DFT results

According to PBE, LiFe6SnGe3 (R3m) (-0.8% biaxial strain in the (0001) plane) has a volume of 13.6 Å³/atom.

At the PBEsol level, Ag5CuSn2 (Pm) (+3.38% shear strain between [001] and [010]) shows a density of electronic states g(E) within roughly 0.2 eV on either side of the Fermi level of 0.263 states/eV per atom, an elastic strain energy of 2.136 meV/atom and a shear stress τ of 1.186 GPa.

At the PBE level, ordered PbGe1.5Si1.5 (Cm) (remark: doubtful) shows a density of electronic states g(E) within roughly 0.2 eV on either side of the Fermi level of 0.053 states/eV per atom.

According to PBE, LaCuOSe (P4/nmm) (+2% biaxial strain in the (110) plane, other dimensions held) has an elastic strain energy of 6.369 meV/atom.

At the PBE level, ordered W0.5Mo0.5N (P-3m1) (-2% biaxial strain in the (0001) plane) shows a perpendicular strain ε_⊥ along the (0001) normal of 1.204 %.

According to PBEsol+D3(BJ), Ga7PAs6 (R3) has an electron effective mass of 0.04 mₑ.

In experiments on CdSe (F-43m), a = 6.05 Å (sphalerite, 298 K) and the density is 5.66 g/cm³ (zinc blende). At the PBEsol level, sphalerite-type CdSe shows an a of 6.090 Å, a crystal density of 5.628 g/cm3, a mean nearest-neighbour distance of 2.637 Å and a shortest Cd nearest-neighbor distance of 2.637 Å.

At the PBE level, Tc2Al (I4/mmm) (-1.5% uniaxial strain along [001]) shows a density of electronic states g(E) within roughly 0.2 eV on either side of the Fermi level of 0.546 states/eV per atom and a Fermi-surface average of v_F of 4.371 10⁵ m/s.